{"compound": "Au1 Ba2 S5 U1", "space_group": "Cmc2₁", "method": "r2SCAN+rVV10", "volume [Å³ per atom]": 26}